Compound	Case	Method	Remark	Result
a-SiO2 surface with an areal OH density of 4.1 × 10¹⁴ cm⁻²	reaction O-H* + O-Ta(OEt)4* → (O)2Ta(OEt)3* + EtOH (later ligand exchange; following O-H* + Ta(OEt)5 → O-Ta(OEt)4* + EtOH; the grafted Ta is bonded to one O and one OH of the surface), 1.45 nm² supercell	r²SCAN+rVV10	this method missed its lab check on barriers; one patch of a glass that a learned potential made	activation energy 0.33 eV; reverse activation barrier Ea,r with respect to the adsorbed products 0.53 eV; overall barrier for reaction and desorption, taken as the largest uphill energy difference from any earlier to any later state 1.03 eV
reaction Ru(dmbd)(CO)3* → Ru(dmbd)(CO)2* + CO* on Al-terminated RuAl(100) precovered with 1.9 CH3CH(CH2)CH3 per nm²	1.61 nm² cell, dmbd: 2,3-dimethylbutadiene	optB88-vdW//rev-vdW-DF2	the same calculation in rev-vdW-DF2 missed its lab check on clean surfaces' barriers; the saddle has no imaginary mode on a rigid slab	reaction barrier measured from the adsorbed reactant 0.62 eV; transition-state energy relative to that on the clean surface, both referenced to the gas phase -0.41 eV
Ir(111)-(2×2) with 0.25 ML of O in fcc sites	C atom (in C7H9; bonded to H and 2 C; C-C 1.39 to 1.40 Å) of the adsorbed product of the step Ru(EtCp)2 → Ru(EtCp)* + EtCp*, adsorbed at an areal density of 0.98/nm²	PBEsol ΔSCF on r²SCAN+rVV10 geometries	not checked against measurements; the product may have lower forms	core-level C 1s binding-energy shift (relative to C bonded to H, 2 C and Ru in gaseous Ru(EtCp)2, the lower in binding energy of 2 such, after adding the adsorbate-free surface's work function) -0.34 eV
am-HfO2 with a surface OH concentration of 6.7 per nm²	surface O atom (bonded to 2 Hf, and to S of the adsorbate; accepting an H bond from O; 2.1 Å below the adsorbate-free surface's top heavy atom) beside adsorbed atomic S, adsorbed at an areal density of 0.84/nm²	PBEsol ΔSCF on r²SCAN+rVV10 geometries	its lab check passed, but had no case like this; one small patch, and a learned potential made the glass; a bond of the surface opens	binding energy Eb of the oxygen 1s level with respect to the vacuum level of the surface without adsorbates (calibrated to one measured line) 536.16 eV; O 1s BE shift from the substrate signal 1.64 eV
interstitial Cl in non-crystalline In-Ga oxide of metal ratio In:Ga = 1:2	site average	HISS + transition-state theory with r²SCAN prefactors	a learned potential made the glass; not checked against measurements; a lower hop is often missed; one hop doesn't show how mobile it is	log10(rate/s⁻¹) of the lowest-barrier Cl hop to a new site, q = -1, T = 100 °C -8.3; log10(rate/s⁻¹) of the lowest-barrier Cl hop to a new site, q = -1, T = 250 °C -2.2; log10(rate/s⁻¹) of the lowest-barrier Cl hop to a new site, q = -1, T = 400 °C 1.2
amorphous Ga-Zn oxide (Ga:Zn = 1:5)	O atom (neighbours Zn at 2.00 Å (which has 4 O), Zn at 2.01 Å (4 O), Zn at 2.05 Å (4 O), Zn at 2.06 Å (4 O); 2.86 Å from the defect) at an O vacancy (charge +2; the missing O was bonded to 1 Ga and 3 Zn; nearest metals Zn at 2.2 Å, Zn at 2.4 Å, Zn at 2.8 Å, Ga at 2.9 Å and Ga at 3.1 Å), 1 eV broadening, energy scale calibrated to ZnO's measured peak	r²SCAN with a full core hole	not checked against measurements; a learned potential made the glass; includes a lasting rearrangement of the glass	peak absorption cross section at the oxygen K edge (1st peak out of 3) 0.77 Mb; σ_peak (O K-edge, 2nd of 3 peaks) 1.13 Mb; O K-edge XANES peak cross-section (peak 3 of 3) 0.48 Mb
a-Ta2O5 between two TiN(001) contacts (5.2 extra O/nm²)	O atom (bonded to 2 Ta at 1.87 to 1.92 Å with an angle of 157°; 3.4 Å from the defect's centre; 5.2 Å into the amorphous Ta2O5 from the electrode's outer plane) at N on O's site (2.0 Å into the amorphous Ta2O5 from the electrode's outer plane) in a stack	r²SCAN ΔSCF	atoms' shifts narrowly missed their lab check; one small model of the interface	ΔEB(O 1s) relative to the same atom in the defect-free system -0.25 eV
shorted metal-ferroelectric-metal structure of Pca2_1 Hf0.5Zr0.5O2(001) with Ti-terminated TiN(111) as top and bottom electrodes	8 cation planes across the film, ordered alloy, misfit taken up by straining the rock-salt TiN, abrupt single-domain approximation, P measured from cubic fluorite, 1/2 F inserted per terminal cation at the top interface, upward polarization	TASK on r²SCAN+rVV10 geometries	not checked against measurements; sensitive to spin	out-of-plane electric field Ez inside the film (negative if antiparallel to P) -0.9 MV/cm
hexagonal GeO2	P substitutional on Ge adjacent to a vacancy on the Ge sublattice, charge -1, C1 symmetry, local vibrational mode: the 5th highest of 6 found about its light atoms, in a phonon gap	r2SCAN	its lab check passed, but had no case like this; further local modes may be missing; may lie within the host's longitudinal optical band	wave number within the harmonic approximation 633 cm^-1
a-In-Zn-O (cation ratio In:Zn = 1:3)	O atom (bonded to 2 In and 1 Zn; 3.50 Å from the defect) at an O vacancy (charge +2; the missing O was bonded to 3 In and 1 Zn; nearest metals In at 2.0 Å, Zn at 2.3 Å, In at 2.4 Å, In at 2.7 Å and In at 3.5 Å)	r2SCAN	not checked against measurements; a learned potential made the glass; includes a lasting rearrangement of the glass; without the cell's charged background, about 0.2 eV higher per unit of positive charge; with the core hole its sign may differ	initial-state O 1s core-level binding energy shift relative to the O average in the defect-free film -0.24 eV; initial-state ΔBE(O 1s) vs. the same atom without the defect 0.04 eV
bare In0.5Ga0.5As(110)	surface In atom (bonded to 3 As, and to I of the adsorbate; 0.3 Å below the adsorbate-free surface's top heavy atom) beside reacted SiH2I2 (split into H2ISi (on As) and I (on In)), coverage 0.69 per nm²	r²SCAN ΔSCF on r²SCAN+rVV10 geometries	its lab check passed, but had no case like this; the alloy is an ordered stand-in; its calibration, in a metal, may not carry over; other products may be lower	binding energy Eb of the indium 3d5/2 level with respect to the vacuum level of the surface without adsorbates (calibrated to one measured line) 449.22 eV
gaseous CoCl2(SMe2)	name: dichloro(dimethyl sulfide)cobalt	binary-encounter-Bethe (BEB) theory on G0W0 levels//ωB97X-D3(BJ)	not checked against measurements	electron-impact total ionization cross section (TICS) at 70 eV 19.2 Å²; electron-impact total ionization cross section (TICS) at 100 eV 19.0 Å²; electron-impact total ionization cross section (TICS) at 200 eV 15.5 Å²; electron-impact total ionization cross section (TICS) at 500 eV 9.38 Å²; electron-impact total ionization cross section (TICS) at 1000 eV 5.77 Å²
bare Cu(111)	N atom (in H3N2; bonded to H and N, and to 2 Cu of the surface) of the adsorbed product of the step N2H4 → NHNH2* + H* (N2H4 dissociates at a bond to H), coverage 1.14 per nm²	RPBE ΔSCF on r²SCAN+rVV10 geometries	the product may have lower forms	BE(N 1s) relative to the Fermi edge with single-line experimental calibration 398.64 eV
C on the Si site at the (101) twin boundary in C54 TiSi2	0.80 nm² of boundary area per solute atom, cell axes in order of increasing length a, b, c	r2SCAN	not checked against measurements; the host has moments that may be an artifact	free-surface segregation energy from its most stable form, off the lattice sites beside an empty Si site, in bulk TiSi2 (negative if bound) (solute at its most stable site on either fracture surface) -2.58 eV
O diffusion along the coincidence interface of Ir(111) with N-terminated wurtzite AlN(000-1)	4:3 coincidence cell, rotation angle 30°, AlN strained by 1% and 1%	r2SCAN	this method missed its lab check; an idealized interface; metastable, as the host can rebuild around the defect	ΔE for moving the solute from its most stable bulk Ir site to the segregation site (negative = downhill) -2.17 eV
Ga1 N1	Cd substitutional on Ga adjacent to a F substitutional on N, most stable geometry for each charge state	r2SCAN	not checked against measurements	defect relaxation volume in charge state -1 at EF = E_VBM 11.9 Å3; relaxation volume of the defect with charge -1, electron chemical potential at the CBM 6.2 Å3; change in formation energy per unit tensile biaxial strain in the (001) plane for charge state -1 with the Fermi level at the valence band maximum -89 meV/%; strain derivative of the defect formation energy for uniaxial stress along [100] (tensile strain positive), charge state -1, EF at the VBM, minimum over defect orientations -44 meV/%; upper limit over orientations of the formation energy vs. tensile strain slope, uniaxial stress along [100], charge -1, Fermi energy at the valence band edge -8 meV/%